Simulation summary

polar orthorhombic (Pca21) HfO₂ with Ca on 6.25% of the cation sites and compensating vacancies on 3.12% of the O sites, polar-phase (111) in-plane lattice, ε_∥ = 0%, this phase in its lowest-energy epitaxial orientation, single quasirandom Hf₃₀Ca₂O₆₂ supercell / r2SCAN+rVV10 / average Bader charge of Ca: 1.58 e / average Bader charge of Hf: 2.72 e / average Bader charge of O: -1.37 e